r2SCAN predicts that fluorine at an interstitial site (Fᵢ) in tantalum(III) nitride in P-6m2 (most stable site, F next to 3 Ta and 6 N, F taken from F2 gas) (remark: not checked against measurements) has a solution energy E_sol excluding zero-point energy of 0.87 eV and a solution energy E_sol including zero-point energy of 0.95 eV.